Simulation summary

cinnabar mercuric telluride, point defect Co(Hg), sublattice concentration 1/12; BEEF-vdW; total spin moment per cell 3 Bohr magnetons; largest on-site spin moment 2.099 Bohr magnetons
BaTa6O16 [Amm2], point defect P(O) (site 4 of 10), sublattice concentration 1/32; DFT-r2SCAN; total spin moment per cell 1 Bohr magnetons; largest on-site spin moment 0.484 Bohr magnetons
Mg3Y2Si3N8 [Pm], neutral N vacancy (site 1 of 6), 32-atom cell; DFT-PBEsol; total spin moment per cell 0.970 Bohr magnetons; largest on-site spin moment 0.047 Bohr magnetons
Mo2VReTe8 [Imm2], neutral point defect v(Te) (site 4 of 4), cell size N_atoms = 24; rVV10 (remark: doubtful: the moment doesn't fit the electron count, so bands are partly filled on this k-mesh); total spin moment per cell 0.965 Bohr magnetons; largest on-site spin moment 0.911 Bohr magnetons
cinnabar-type mercuric selenide, point defect Mo(Hg), sublattice concentration 1/12; optB88-vdW (remark: doubtful: the moment doesn't fit the electron count, so bands are partly filled on this k-mesh); total spin moment per cell 2.223 Bohr magnetons; largest on-site spin moment 1.870 Bohr magnetons
Pt7Ni [Fm-3m], neutral point defect B(i), cell size N_atoms = 32; DFT-PBEsol (remark: doubtful); total spin moment per cell 5.788 Bohr magnetons
Sc5Al3N8 [P-4], C substituting for N (next to 2 Al and 2 Sc), 1 in 16; TASK; total spin moment per cell 1 Bohr magnetons; largest on-site spin moment 0.401 Bohr magnetons
InGaAl3As5 [Cm], neutral point defect V(As) (site 4 of 5), cell size N_atoms = 30; DFT-r2SCAN (remark: doubtful: the moment doesn't fit the electron count, so bands are partly filled on this k-mesh); total spin moment per cell 0.778 Bohr magnetons; largest on-site spin moment 0.092 Bohr magnetons
Ba3CaF8 [I4/mmm], neutral point defect V(F), cell size N_atoms = 24; DFT-r2SCAN; total spin moment per cell 1.001 Bohr magnetons; largest on-site spin moment 0.033 Bohr magnetons
CuAsO4 [C2/c], neutral Cu vacancy, 36-atom cell; DFT-PBEsol; total spin moment per cell 2.997 Bohr magnetons; largest on-site spin moment 0.557 Bohr magnetons
Hf3ZrS5Se3 [P3m1], neutral point defect V(S) (site 5 of 5), cell size N_atoms = 36; r2SCAN+D3(BJ) (remark: doubtful: the moment doesn't fit the electron count, so bands are partly filled on this k-mesh); total spin moment per cell 1.83 Bohr magnetons; largest on-site spin moment 0.263 Bohr magnetons
KYRuH6 [F-43m], neutral point defect Y(Ru), cell size N_atoms = 72; DFT-PBEsol; total spin moment per cell 1 Bohr magnetons
NaZnSO4F [C2/c], P substituting for O (site 2 of 2), 1 in 16; DFT (LDA); total spin moment per cell 1 Bohr magnetons; largest on-site spin moment 0.904 Bohr magnetons
MgCdI4 [R-3m], point defect In(Cd), sublattice concentration 1/4; N12 (remark: doubtful: the moment doesn't fit the electron count, so bands are partly filled on this k-mesh); total spin moment per cell 0.555 Bohr magnetons; largest on-site spin moment 0.147 Bohr magnetons
Zn3Mo2O9 [P21/m], Ti substituting for Zn (site 2 of 3), 1 in 6; DFT-PBEsol; total spin moment per cell 2 Bohr magnetons; largest on-site spin moment 0.573 Bohr magnetons
kesterite CZTSe [I-4], point defect Mo(Sn), sublattice concentration 1/4; DFT-r2SCAN; total spin moment per cell 2 Bohr magnetons; largest on-site spin moment 1.501 Bohr magnetons
LMP (LiMnPO4) [Cmcm], neutral point defect V(O) (3-fold site), cell size N_atoms = 28; DFT-PBEsol (remark: not the ground state); total spin moment per cell 20 Bohr magnetons; largest on-site spin moment 4.288 Bohr magnetons
L12 PtNi3, point defect Bi(Pt), sublattice concentration 1/8; mBEEF (remark: doubtful); total spin moment per cell 22.01 Bohr magnetons
Pb5Sn2Se7 [Immm], neutral point defect Sn(Se) (site 4 of 4), cell size N_atoms = 28; optB88-vdW (remark: doubtful); total spin moment per cell 0.002 Bohr magnetons; largest on-site spin moment 0.000 Bohr magnetons
In5GaP4Sb2 [P3m1], neutral point defect V(In) (site 3 of 5), cell size N_atoms = 36; vdW-DF (remark: doubtful); total spin moment per cell 0.332 Bohr magnetons; largest on-site spin moment 0.053 Bohr magnetons
ScAl2N3 [I-4m2], point defect Sn(Al), sublattice concentration 1/10; mBJ (remark: doubtful); total spin moment per cell 0.000 Bohr magnetons; largest on-site spin moment 0.000 Bohr magnetons
Ba2Mg2Sb3 [P-1], neutral point defect V(Mg) (site 1 of 2), cell size N_atoms = 28; r2SCAN+D4 (remark: doubtful: the moment doesn't fit the electron count, so bands are partly filled on this k-mesh); total spin moment per cell 1.061 Bohr magnetons; largest on-site spin moment 0.217 Bohr magnetons
Cd10SSe5Te4 [P1], point defect As(Te) (site 1 of 4), sublattice concentration 1/8; BEEF-vdW (remark: doubtful: the moment doesn't fit the electron count, so bands are partly filled on this k-mesh); total spin moment per cell 0.557 Bohr magnetons; largest on-site spin moment 0.113 Bohr magnetons
AuInCr4S8 [F-43m], neutral point defect V(S) (next to 3 Cr and 1 In), cell size N_atoms = 28; r2SCAN-L; total spin moment per cell 24 Bohr magnetons; largest on-site spin moment 3.021 Bohr magnetons
GaB2P2Sb [P3m1], neutral point defect B(i), cell size N_atoms = 24; DFT-HSE06 (remark: doubtful: a missing or small moment may come from starting with too little spin, or none); total spin moment per cell 0.250 Bohr magnetons; largest on-site spin moment 0.035 Bohr magnetons
KTl2TaSe4 [I-42m], point defect Cd(Tl), x_Cd = 12.5%; mBEEF (remark: doubtful); total spin moment per cell 0.998 Bohr magnetons; largest on-site spin moment 0.220 Bohr magnetons
Fe6CSi2 [P-62m], In substituting for Si, 1 in 6; HSE12s; total spin moment per cell 57.99 Bohr magnetons; largest on-site spin moment 3.415 Bohr magnetons
rhenium dioxide trifluoride (ReO2F3) [P21/c], point defect Mo(Re), sublattice concentration 1/8; r2SCAN+rVV10; total spin moment per cell 1 Bohr magnetons; largest on-site spin moment 0.760 Bohr magnetons
InAl4As3Sb2 [Cm], neutral point defect In(As) (site 2 of 3), cell size N_atoms = 30; DFT (LDA) (remark: doubtful); total spin moment per cell 0.492 Bohr magnetons; largest on-site spin moment 0.066 Bohr magnetons
LiCa2NSe [P4/mmm], point defect Ge(N), sublattice concentration 1/8; r2SCAN+rVV10; total spin moment per cell 1 Bohr magnetons; largest on-site spin moment 0.251 Bohr magnetons
IrRh2Ni5 [I4/mmm], In substituting for Ir, 1 in 4; DFT-r2SCAN (remark: doubtful); total spin moment per cell 23.73 Bohr magnetons
InGa3Al3Sb7 [P1], neutral point defect V(Sb) (site 5 of 7), cell size N_atoms = 28; N12 (remark: doubtful); total spin moment per cell 0.411 Bohr magnetons; largest on-site spin moment 0.032 Bohr magnetons